Calculated properties

- amorphous indium-gallium oxide (3:1 In:Ga), O atom (bonded to 2 In and 2 Ga; 3.59 Å from the defect) at an O vacancy holding one H (charge +1; as H on metal; the missing O was bonded to 3 In and 1 Ga; nearest metals Ga at 1.8 Å, In at 2.3 Å, In at 2.4 Å, In at 2.8 Å and In at 3.7 Å): HSE06 on r2SCAN geometries (remark: such values missed their lab check; a learned potential made the glass) quadrupole coupling C_Q of ¹⁷O 2.24 MHz
- amorphous Al$_2$O$_3$ with 7.2×10¹⁴ OH/cm², reaction [C4H10O3P]* + Mo(PhEt)2 → [C4H10O3P]Mo(PhEt)* + PhEt (Mo(PhEt)2 = bis(ethylbenzene)molybdenum) at a full inhibitor layer of butylphosphonic acid (bound by BuPO3H2 + OH* → PC4H10O3* + H2O; 5.4 per nm²), simulation cell cross-section 1.11 nm²: rev-vdW-DF2//r2SCAN+rVV10 (remark: not checked against measurements; one patch of a glass that a learned potential made; the reference layer relaxed to a lower form; the separated products may be too high; the slab has a lower form) reaction energy (from the separated reactants to the separated products) 2.58 eV
- one Hf atom on free-standing monolayer h-BN with a 21.8° tilt boundary of pentagons and heptagons, with B-B bonds: RPBE on r2SCAN+rVV10 geometries (remark: not checked against measurements; an electronic state is unsure) barrier to pass through the sheet from its deepest site 2.54 eV
- antiparallel bilayer of GaSe-type AlS on H-MoTe2 in AbA CbbC stacking, stacking order: bottom → top, anions: uppercase, in-plane lattices: strained to match: rev-vdW-DF2 (remark: not checked against measurements) valence band maximum relative to the vacuum above -5.030 eV, conduction band minimum relative to the vacuum above -4.331 eV
- decomposition of surface-bound CH$_3$CHCH$_2$ to surface-bound CH$_2$CHCH$_2$ and hydrogen adatom on Mo(110): RPBE//rev-vdW-DF2 (remark: not checked against measurements) reaction energy (each species adsorbed separately) -0.48 eV
- Ne + Sr system (two neutral atoms in free space), lowest-lying state found, central collision (b = 0), energy in the centre-of-mass frame: scalar-relativistic ωB97M-V (remark: not checked against measurements) distance of closest approach (at 1 eV) 2.117 Å, distance of closest approach (at 3 eV) 1.819 Å, distance of closest approach (at 10 eV) 1.513 Å, distance of closest approach (at 30 eV) 1.223 Å, distance of closest approach (at 100 eV) 0.911 Å, distance of closest approach (at 300 eV) 0.684 Å
- gaseous Si(NEt2)4: PBE0-D3(BJ) Si-N distance (centre to ligand) 1.724 Å, intrinsic atomic orbital charge on the central Si 1.47 e, Bader charge on the central Si 3.15 e
- H transfer from H$_2$O* to hfac* to form Hhfac* and OH* on the Ru(0001) surface, Hhfac: hexafluoroacetylacetone (enol), hfac: hexafluoroacetylacetonate: harmonic transition-state theory on rev-vdW-DF2 (remark: this method missed its lab check on barriers; a lower minimum lies just before the saddle) log10 of the forward rate constant in s⁻¹ (200 °C, per site at unit coverages) 11.1, log10 of the forward rate constant in s⁻¹ (300 °C, per site at unit coverages) 11.2, log10 of the forward rate constant in s⁻¹ (400 °C, per site at unit coverages) 11.2
- an isolated pair of neutral Ca and Nb atoms, lowest electronic state found, classical scattering by the repulsive part of the potential, by centre-of-mass energy: scalar-relativistic MP2 (remark: not checked against measurements; less sure, as one determinant describes the pair poorly) momentum-transfer cross section (at 100 eV) 4.05 Å², momentum-transfer cross section (at 300 eV) 2.47 Å², momentum-transfer cross section (at 1000 eV) 1.30 Å²
- 3C-SiC (F$\bar{4}$3m), gallium dopant on a carbon site (GaC), [defect] = 1×10²⁰ cm⁻³, q = -1, ignoring scattering from mobile carriers: HSE06 (partly with r2SCAN force constants) + T-matrix and Boltzmann transport (remark: the same calculation in r2SCAN missed its lab check on dopants that give free carriers; the defect's scattering is probably a little low) mean phonon-defect scattering rate (2 THz) 0.54 ns⁻¹, mean phonon-defect scattering rate (3 THz) 4.7 ns⁻¹, mean phonon-defect scattering rate (4 THz) 52 ns⁻¹, mean phonon-defect scattering rate (6 THz) 150 ns⁻¹, mean phonon-defect scattering rate (8 THz) 140 ns⁻¹, mean phonon-defect scattering rate (12 THz) 120 ns⁻¹
- the product complex of the gas-phase reaction Si(CH3)3(NHSi(CH3)3) + HOSiH2OSiH2OH → Si(CH3)3(OSiH2OSiH2OH) + Si(CH3)3(NH2), singlet; path: proton relay through the neighboring OH; second reactant: a molecular model of a pair of neighbouring silanols; surface modeled: silica: ωB97X-D3(BJ) entropy at 298 K and 1 bar relative to the separated reactants -191.0 J/(mol K), total Hirshfeld charge on the first reactant's atoms 0.20 e
- tetragonal GeO$_2$, hydrogen interstitial ($\mathrm{H_{i}}$), global-minimum configuration found for each charge state: r2SCAN meta-GGA (remark: not checked against measurements) lowest principal value of the elastic dipole (positive if it expands the crystal) (charge +1, Fermi level at the valence band top) -1.6 eV, middle principal value of the elastic dipole (positive if it expands the crystal) (charge +1, Fermi level at the valence band top) 4.1 eV, highest principal value of the elastic dipole (positive if it expands the crystal) (charge +1, Fermi level at the valence band top) 11.2 eV
- RhCp(CO)2 adsorbed on Rh(111) precovered with 10.2 O per nm², cell cross-section 1.57 nm^2: rev-vdW-DF2 net Bader charge on the adsorbate 0.33 e, work function change on adsorption -1.13 eV, highest harmonic wavenumber of the adsorbate 3165 cm-1
- InGaZnO4 (P2/m), vacancy of O next to a vacancy of O, with its cations ordered, on the O site with 3 In + 1 Zn neighbours at a mean 2.12 Å and the O site with 3 In + 1 Zn neighbours at a mean 2.12 Å, net spin 1 μB at charge +1 and 0 μB at charge 0, in a metastable form at charge 0: DD-r2SCAN (remark: one charge is never the lowest (negative U); such values missed their lab check) vertical photoionization energy (electron release from charge 0) 1.57 eV, vertical emission energy if radiative (hole capture at charge 0) 2.51 eV
- Si–Si bond cleavage in the silicon cluster model SiH$_2$(SiH$_3$)-SiH$_3$ by HF and acetic acid in aqueous solution, reactants plus 3 explicit H2O, preformed etchant complex conc. 1 M, associative mechanism: ωB97M-V/C-PCM//B3LYP-D4 (remark: this method missed its lab check; the change with temperature is unreliable) log10 of the Eyring rate per bond in s⁻¹ (80 °C, 1 mol/L of preassociated etchant) -5.2
- β-Si$_3$N$_4$(0001) surface with 6.0 NH$_2$ and 6.0 NH groups per nm², C atom (in C8H24N4Ta; bonded to 3 H and N; one of 8 alike) of the adsorbed product of the step N-H* + Ta(NMe2)5 → N-Ta(NMe2)4* + HNMe2, surface coverage 0.67 nm⁻²: r2SCAN ΔSCF on r2SCAN+rVV10 geometries (remark: its lab check passed, but had no case like this; the product may have lower forms) core-level C 1s binding energy (from the vacuum level of the adsorbate-free surface, calibrated to one measured line) 289.41 eV